When an O atom (neighbours Ga at 1.84 Å (which has 4 O), Zn at 1.88 Å (3 O), Ga at 1.98 Å (3 O); 3.1 Å from the defect) at an O vacancy (charge 0; the missing O was bonded to 1 Ga and 2 Zn; nearest metals Ga at 1.5 Å, Zn at 1.7 Å, Zn at 2.8 Å, In at 3.1 Å and Ga at 3.6 Å) in amorphous InGaZnO4 with a low mass density of 4.75 g cm⁻³ is calculated with r2SCAN with a full core hole (remark: such values missed their lab check; a learned potential made the glass), the shift in the O K-edge absorption threshold with respect to the same atom without the defect is -1.09 eV and the O K-edge XANES centroid shift (same atom, with defect minus without) is -0.06 eV.
When bis(2,4-dimethylpentadienyl)ruthenium adsorbed on a full inhibitor layer of bis(dimethylamino)dimethylsilane (bound by SiMe2(NMe2)2 + H* → SiC4H12N* + C2H7N; 2.1 per nm²), less one molecule per cell, on non-crystalline SiO2 with 4.1 surface OH groups per square nanometer (1.45 nm² cell) is calculated with rev-vdW-DF2//r2SCAN+rVV10 (remark: not checked against measurements; one patch of a glass that a learned potential made; the reference layer relaxed to a lower form; the slab has a lower form), the ΔE_ads for the molecularly adsorbed state (negative = stable) is -0.71 eV.
We ran r2SCAN+rVV10 on α-PbO2-type TiO2 with 1 Pb substituted for Ti and 1 O vacancy per 12 formula units (lowest arrangement found, stress-free, space group P1) (remark: not checked against measurements; the α-PbO2-type cell is partly reconstructed; the α-PbO2-type cell's phonons weren't tested) and found that its average Ti bond length is 1.932 Å, its effective coordination number of Ti is 5.3, its average Pb bond length is 2.346 Å and its effective coordination number of Pb is 4.9.
When the aqueous cleavage of the Si-O bond of Si(OSi(OH)3)2F-OSi(OH)3 (a cluster model of SiO2) by acid hydrolysis with H3O⁺ (3 further explicit waters, etchant at 1 mol/L, an alternative to the lowest path found, associative path) is calculated with PBE0-D3(BJ)/SMD//B3LYP-D4 (remark: this method missed its lab check; probably too high, as the hydronium must stay beside the bond), the activation free energy at 25 °C (largest rise from the reactants or any earlier minimum) is 93.5 kJ/mol.
We ran r2SCAN on interfacial W in the Mo(110)/N-TaN(0001) coincidence interface (N-terminated TaN, WC structure type) (most stable site, one solute atom per 1.05 nm², matched at 15:14 surface cells, rotated by 0.4°, TaN strained by 1.4% and -0.7%) (remark: an idealized interface, with no sites tried inside the TaN) and found that its minimum W-Mo distance from the solute is 2.68 Å, its atoms-in-molecules (AIM) charge of the W solute atom is -0.18 e, its local magnetic moment of the W solute from Hirshfeld analysis is 0.00 μ_B and its atomic volume of the W solute (Voronoi) is 15.8 Å3.
We ran r2SCAN on a Ga atom (with a share of the trapped electrons; neighbours O at 1.92, 1.93 and 1.99 Å; nearest metal Zn at 2.52 Å; 1.44 Å from the defect) at an O vacancy (charge 0; the missing O was bonded to 1 In, 1 Ga and 1 Zn; nearest metals Ga at 1.4 Å, Zn at 1.6 Å, In at 2.4 Å, Ga at 3.1 Å and In at 3.4 Å) in amorphous InGaZnO_x (In/Ga/Zn molar ratio 1/3/2) (remark: not checked against measurements; a learned potential made the glass; with the core hole its sign may differ) and found that its initial-state Ga 1s core-level binding energy shift relative to the Ga average in the defect-free film is 0.27 eV and its ΔE_B(Ga 1s, initial state) with respect to the same site in the defect-free cell is 0.19 eV.
When gaseous SiCl2(SMe)⁺ (singlet, cation of: dichloro(methanethiolato)silicon) is calculated with ωB97X-D3(BJ), the zero-point energy correction is 1.208 eV, the lowest harmonic vibrational wavenumber is 84 cm⁻¹ and the maximum harmonic wavenumber ν̃_max is 3224 cm⁻¹.
We ran r2SCAN on a Sn dopant on an Al site in wurtzite aluminum nitride in P63mc (charge +1) (remark: such values missed their lab check, which had only other elements) and found that its initial-state Al 2p core-level binding-energy shift relative to the perfect crystal, averaged over 3 atoms 3.1 Å from the defect center is 0.52 eV and its initial-state Al 2p core-level binding-energy shift relative to the perfect crystal, averaged over 7 atoms 3.2 Å from the defect center is 0.51 eV.